First-principles data

Cu₃Pt (I4/mmm), Au incorporated on the Cu sublattice (AuCu) (site 2 of 2), 1 out of 24 by r²SCAN -> lattice constant a 3.734 Å, lattice constant c 7.310 Å, mean distance from the doped site to its 12 nearest neighbours 2.677 Å, change in volume per atom 1.669 %
Sn₂Ge₃Se₂Te₃ (R3m), (112̄0) face, d_slab = 4.2 Å by GGA-PBEsol -> electron affinity 3.95 eV
Pd₂FeO₆, two-dimensional (2D) nanosheet by HSE (remark: doubtful: the run may have ended in a false, metastable or unconverged electronic or spin state) -> largest spin moment on one atom 2.164 μB
Zn₃CdS₃Se (P3m1) by HSE -> calculated widest gap near the Fermi level 2.490 eV, calculated gap between filled and empty levels 2.490 eV
Al₄In₂AsSb₅ (P1), neutral As-on-Sb antisite (AsSb) (site 1 of 5), calculated in a cell of 24 atoms by r2SCAN0 -> calculated widest gap near the Fermi level 1.800 eV, calculated gap between filled and empty levels 1.800 eV
In4AlN5 (I-4m2) by HSE12 -> calculated band gap 1.40 eV
Cu₄Pd₅ (I4/mmm) by GGA-PBEsol (remark: without LO-TO splitting) -> top optical phonon 226 cm⁻¹
Zn₂Sc (P6₃/mmc) by r²SCAN -> density of states within about 0.4 eV of the Fermi level 0.746 states/eV per atom
CaTiF6 (C2/m), Y substituting for Ca, 1 in 4 by GGA-PBEsol -> calculated widest gap near the Fermi level 4.820 eV, calculated gap between filled and empty levels 0.000 eV
D03 Fe3Ga (Fm-3m), Mo substituting for Ga, 1 in 8 by PET-OMat-S (machine-learned potential) -> substitution energy 0.56 eV
TaHfSe (P4/nmm), two-dimensional (2D) nanosheet, 3-layer stack by HSE03 -> calculated band gap 0.00 eV
Sc5N4 (R-3m), neutral Sc vacancy (site 1 of 3), 36-atom cell, N-rich by SevenNet-0 (machine-learned potential) -> defect formation energy 2.49 eV